According to SevenNet-0 (machine-learned potential), NaAg3Li4S4 (P-43m) has a volume of 18.8 Å³/atom.
At the r²SCAN level, Au2HgSiTe4 (I-42m, No. 121) shows a volume of 30.9 Å³/atom.
At the MACE-MPA-0 (machine-learned potential) level, InAlO3 (R32, No. 155) shows a volume of 10.8 Å³/atom.
According to SevenNet-l3i5 (machine-learned potential), CoAuSi2 (Pmn21, No. 31) has a volume of 14.8 Å³/atom.